Computed values

Compound & Symmetry & Case & Functional & Remark & Result \\
\hline
magnesium lead chloride Mg2PbCl6 & P-31m, trigonal & - & PBEsol & - & formation energy per atom -1.7 eV/atom \\
La2Ag3Pd intermetallic & Pmm2, orthorhombic & on the lattice of La2Ag3Ni & vdW-DF-cx & - & D(E) averaged from about 0.2 eV below to about 0.2 eV above E_F 0.717 states/eV per atom \\
sodium scandium titanium oxide Na2ScTiO4 & P2/m, monoclinic & - & PBEsol & - & magnetic moment per atom 0.1 μB per atom \\
iron indium silicide Fe2InSi & P4/mmm, tetragonal & - & WC & - & magnetic moment per atom 0.4 μB per atom \\
MoRu2Zn intermetallic & Fm-3m, cubic & - & PBEsol & - & formation energy per atom 0.0 eV/atom \\
ScHf2TaC4 & P2/m & - & BEEF-vdW & - & cell volume per atom 12 Å^3/atom \\
Ag3SbO4 & C2/c, monoclinic & - & BEEF-vdW & doubtful: it includes the strain energy of another functional's geometry & formation energy per atom -0.6 eV/atom \\
PtRu8 intermetallic & I4/mmm, tetragonal & - & MVS & - & D(E) averaged from about 0.2 eV below to about 0.2 eV above E_F 1.059 states/eV per atom \\
SnPt2O6 & C2/m & +1.5% shear strain between [001] and [010] & HSE06+D3 & - & calculated E_g^dir 3.564 eV; E_strained − E_unstrained 0.574 meV per atom; shear stress 0.944 GPa \\
Pt5NiZn4 intermetallic & P4/mmm, tetragonal & - & SCAN & doubtful & spin polarization near the Fermi level -31.13 % \\
strontium selenide SrSe2 & Pnnm, orthorhombic & - & SCAN+rVV10 & - & calculated E_g^dir 1.876 eV \\
potassium calcium hydride K2CaH4 & I4/mmm, tetragonal & - & PBEsol & - & G_H 14.87 GPa; modulus of elasticity (Hill average) 36.20 GPa; elastic stiffness constant C11 47.85 GPa; elastic stiffness constant C12 6.71 GPa; elastic stiffness constant C13 9.90 GPa \\